{"formula": "Ta2O5", "sg": "Cmmm", "case": "+1% biaxial strain in the (001) plane", "xc": "B3PW91", "calculated E_g [eV]": 3.84, "experimental value": "unstrained Ta2O5 (phase not stated): band gap 3.9 eV"}
{"formula": "ordered Cd0.8Zn0.2S0.8Se0.2", "sg": "R3m", "case": "+2.4% biaxial strain in the (0001) plane", "xc": "DFT (PBEsol)", "calculated E_g [eV]": 0.89}
{"formula": "TaV2N3", "sg": "P4/mmm", "xc": "r2SCAN meta-GGA", "calculated E_g [eV]": 0.00}
{"formula": "MoAlN2", "sg": "I4_1/amd", "xc": "r2SCAN+rVV10", "calculated E_g [eV]": 0.00}